Computed values

| Crystal | Symmetry | Theory | a-axis lattice constant [angstrom] | c lattice constant [angstrom] | Density [g/cc] | Average nearest-neighbor distance [angstrom] | Closest contact distance among atoms other than hydrogen [angstrom] | lab value |
|---|---|---|---|---|---|---|---|---|
| hexagonal diamond Si | P63/mmc | DFT-PBEsol | 3.830 | 6.332 | 2.319 | 2.351 | 2.351 | a = 3.8, c = 6.28 Å (δ, hP4, metastable, decompressed from β-Si); Si (cubic, Fd-3m): density 2300 kg/m³ |